Crystal, Space group, Functional, Result
CuAgBr₂, Cm, r2SCAN+rVV10, hole mass (along b) 0.66 m_e; hole mass (normal to the bc plane) 4.3 m_e; hole mass (along c) 20 m_e
RePCl₉, P1̄, r2SCAN+rVV10, hole mass (at 4° from the normal to the ac plane) 23 m_e; hole mass (at 4° from a) 42 m_e